Computed values

| formula | symmetry | method | formation energy [eV per atom] | expt. |
|---|---|---|---|---|
| Na3BN2 | C2/m | r2SCAN+rVV10 | -0.6 | - |
| rhombohedral SrPtF6 | R-3, no. 148 | r2SCAN | -2.6 | - |
| hexagonal CdTaS2 | P63/mmc, no. 194 | r2SCAN | -0.9 | - |
| orthorhombic CaSc2O4 | Pnma, no. 62 | HSE06 | -3.5 | - |
| CaPtP | P-6m2 | r2SCAN | -1.3 | - |
| Sr2Ag3Ge5 | P-4m2 | r2SCAN | -0.3 | - |
| tetragonal LiSr2(BO3)F2 | P-421m, no. 113 | r2SCAN | -3.3 | - |
| hexagonal Rh6PbAs4 | P-6m2, no. 187 | r2SCAN | -0.4 | - |
| NaSnTe2 | R-3m | PBE | -0.5 | - |
| tetragonal Hg2GeS4 | P-42m, no. 111 | r2SCAN | -0.3 | - |
| cubic MgNi2Ga | Fm-3m, no. 225 | r2SCAN | -0.3 | - |
| trigonal BiTi2NCl2 | P-3m1, no. 164 | optB86b-vdW | -1.5 | - |
| monoclinic KNa2BP2 | C2/m, no. 12 | r2SCAN+rVV10 | -0.5 | - |
| monoclinic Ca2Pt2In | C2/c, no. 15 | r2SCAN | -1.0 | - |
| TlInI2 | R-3m | HSE06+D3 | -0.5 | - |
| tetragonal KCu2S2 | I4/mmm, no. 139 | r2SCAN | -0.7 | - |
| InTe | P63/mmc | r2SCAN+rVV10 | -0.4 | InTe (I4/mcm): formation enthalpy = -17.2 kcal/mol (298 K) |
| orthorhombic LiPtCu | Cmmm, no. 65 | PBE | -0.3 | - |
| orthorhombic ScHf2Ru3Si3 | Amm2, no. 38 | r2SCAN+rVV10 | -1.0 | - |
| tetragonal HgIn2S4 | I-4, no. 82 | r2SCAN | -0.6 | - |
| tetragonal TaTe4 | P4/mcc, no. 124 | r2SCAN+rVV10 | -0.3 | - |
| tetragonal Ba3CTe | P4/mbm, no. 127 | r2SCAN+rVV10 | -0.5 | - |
| TaO(PO4) | P21/c | r2SCAN | -2.8 | - |
| rhombohedral CaY2Co | R3m, no. 160 | r2SCAN | 0.2 | - |
| orthorhombic La2O2(CO3) | Cmcm, no. 63 | r2SCAN | -3.0 | - |
| FeRh3 | P63/mmc | r2SCAN | -0.1 | - |
| tetragonal Cs2TlHgBr4Cl2 | I4/mmm, no. 139 | r2SCAN+rVV10 | -1.3 | - |
| tetragonal Sr3Tl2H2 | I4/mmm, no. 139 | r2SCAN+rVV10 | -0.6 | - |
| tetragonal Si8BSb | I-4, no. 82 | r2SCAN | 0.1 | - |
| orthorhombic Th3SiN | Cmcm, no. 63 | r2SCAN | -0.9 | - |
| monoclinic LiAuI4 | P21/c, no. 14 | r2SCAN+rVV10 | -0.5 | - |
| sphalerite-type CdSe | - | r2SCAN+rVV10 | -0.7 | CdSe (α, P63mc): formation enthalpy = -142.6 kJ/mol (298.15 K, Knudsen/torsion effusion) |